| Compound | Symmetry | Case | Method | Result |
|---|---|---|---|---|
| NbS2 | P63/mmc | sheet, 4 layers | PBE+D3(BJ) | average nearest-neighbor distance ⟨d_NN⟩ 2.465 Å; geometric thickness (center to center of the outermost atoms) 20.55 Å; mean interlayer d-spacing 5.802 Å |
| (1 0 0)-oriented LaNi2Ge2 surface | I4/mmm | slab thickness = 4.2 Å | PBEsol | average nearest-neighbor distance ⟨d_NN⟩ 2.406 Å; geometric slab thickness excluding atomic radii 2.590 Å; shortest nearest-neighbor distance 2.347 Å |
| Ta2NbRu3 | P4/mmm | (110) surface, 6.4 Å film | PBEsol | average nearest-neighbor distance ⟨d_NN⟩ 2.632 Å; geometric slab thickness excluding atomic radii 4.529 Å; shortest nearest-neighbor distance 2.576 Å |
| (10-10)-oriented W2MoN3 surface | P-62m | slab thickness = 4.3 Å | PBE | average nearest-neighbor distance ⟨d_NN⟩ 2.098 Å; geometric slab thickness excluding atomic radii 2.728 Å; shortest nearest-neighbor distance 2.063 Å |
| 10H-PbI2 | P3m1 | atomically thin sheet, 1L | PBE+D3(BJ) | average nearest-neighbor distance ⟨d_NN⟩ 3.245 Å; geometric thickness (center to center of the outermost atoms) 3.812 Å; unit cell dimension a 4.549 Å |
| (0 0 1)-oriented B1 KF surface | - | slab thickness = 8.1 Å | PBE | average nearest-neighbor distance ⟨d_NN⟩ 2.690 Å; geometric slab thickness excluding atomic radii 5.399 Å; shortest nearest-neighbor distance 2.681 Å |
| FeB4 | Pnnm | (010) surface, 7.9 Å film | PBEsol | average nearest-neighbor distance ⟨d_NN⟩ 1.740 Å; geometric slab thickness excluding atomic radii 7.309 Å; shortest nearest-neighbor distance 1.628 Å |
| CuPN2 | I-42d | (110) surface, 6.2 Å film | r2SCAN | average nearest-neighbor distance ⟨d_NN⟩ 1.696 Å; geometric slab thickness excluding atomic radii 5.814 Å; shortest nearest-neighbor distance 1.552 Å |
| (0 1 0)-oriented NiSi surface | Pmmn | slab thickness = 16.4 Å | r2SCAN | average nearest-neighbor distance ⟨d_NN⟩ 2.313 Å; geometric slab thickness excluding atomic radii 14.66 Å; shortest nearest-neighbor distance 2.253 Å |
| (1 1 0)-oriented ordered Mg0.5Zn0.5Te surface | Pmc21 | slab thickness = 11.6 Å | PBE | average nearest-neighbor distance ⟨d_NN⟩ 2.669 Å; geometric slab thickness excluding atomic radii 9.514 Å; shortest nearest-neighbor distance 2.552 Å |
| Sb4Te5S | - | sheet | PBE | average nearest-neighbor distance ⟨d_NN⟩ 2.829 Å; geometric thickness (center to center of the outermost atoms) 6.414 Å; unit cell dimension a 8.443 Å; unit-cell parameter b 10.82 Å; average distance from Te to its 3 nearest neighbors 3.037 Å; average distance from S to its 3 nearest neighbors 2.700 Å |
| BiTeI | P63mc | sheet, 2 layers | r²SCAN+D3(BJ) | average nearest-neighbor distance ⟨d_NN⟩ 3.118 Å; geometric thickness (center to center of the outermost atoms) 10.86 Å; mean interlayer d-spacing 7.074 Å |
| (11-20)-oriented AgBiS2 surface | R-3m | slab thickness = 4.0 Å | PBEsol | average nearest-neighbor distance ⟨d_NN⟩ 2.412 Å; geometric slab thickness excluding atomic radii 2.046 Å; shortest nearest-neighbor distance 2.373 Å |
| (0 0 1)-oriented HfVO4 surface | P21 | slab thickness = 14.9 Å | PBEsol | average nearest-neighbor distance ⟨d_NN⟩ 1.959 Å; geometric slab thickness excluding atomic radii 14.17 Å; shortest nearest-neighbor distance 1.884 Å |
| (10-10)-oriented TaSiC2 surface | P63mc | slab thickness = 11.1 Å | PBE | average nearest-neighbor distance ⟨d_NN⟩ 1.929 Å; geometric slab thickness excluding atomic radii 10.47 Å; shortest nearest-neighbor distance 1.806 Å |
| (11-20)-oriented Li2AuAlAs2 surface | R3m | slab thickness = 6.4 Å | PBEsol | average nearest-neighbor distance ⟨d_NN⟩ 2.496 Å; geometric slab thickness excluding atomic radii 5.048 Å; shortest nearest-neighbor distance 2.385 Å |
| (10-10)-oriented Zr2InC MAX phase surface | - | slab thickness = 8.7 Å | PBEsol | average nearest-neighbor distance ⟨d_NN⟩ 2.442 Å; geometric slab thickness excluding atomic radii 7.655 Å; shortest nearest-neighbor distance 2.191 Å |
| (0 1 0)-oriented BeZn2S2Te surface | Imm2 | slab thickness = 7.8 Å | r2SCAN | average nearest-neighbor distance ⟨d_NN⟩ 2.267 Å; geometric slab thickness excluding atomic radii 6.254 Å; shortest nearest-neighbor distance 2.127 Å |
| (1 0 0)-oriented TiNbO4 surface | I-4m2 | slab thickness = 5.9 Å | PBE | average nearest-neighbor distance ⟨d_NN⟩ 1.908 Å; geometric slab thickness excluding atomic radii 4.798 Å; shortest nearest-neighbor distance 1.810 Å |
| BiSb3S2Te4 | Cm | (010) surface, 8.3 Å film | LDA | average nearest-neighbor distance ⟨d_NN⟩ 2.667 Å; geometric slab thickness excluding atomic radii 11.29 Å; shortest nearest-neighbor distance 2.439 Å |
| In2GaAs3 | P3m1 | (11-20) surface, 8.4 Å film | PBEsol | average nearest-neighbor distance ⟨d_NN⟩ 2.534 Å; geometric slab thickness excluding atomic radii 7.077 Å; shortest nearest-neighbor distance 2.444 Å |
| (0 1 0)-oriented ordered Hf0.5Ti0.5Ge surface | Amm2 | slab thickness = 3.8 Å | PBEsol | average nearest-neighbor distance ⟨d_NN⟩ 2.664 Å; geometric slab thickness excluding atomic radii 2.251 Å; shortest nearest-neighbor distance 2.623 Å |
| (0 1 0)-oriented In2AuSb3 surface | Imm2 | slab thickness = 14.0 Å | PBEsol | average nearest-neighbor distance ⟨d_NN⟩ 2.717 Å; geometric slab thickness excluding atomic radii 12.17 Å; shortest nearest-neighbor distance 2.629 Å |
| SrRuO3 | Pnma | (001) surface, 11.1 Å film | PBEsol | average nearest-neighbor distance ⟨d_NN⟩ 2.036 Å; geometric slab thickness excluding atomic radii 10.32 Å; shortest nearest-neighbor distance 1.849 Å |